Crystal  Space group  Theory  Shear modulus [GPa]  Young's modulus [GPa]
ZnAl<sub>4</sub>As<sub>4</sub>Te  Cmc2<sub>1</sub>  r²SCAN  39  98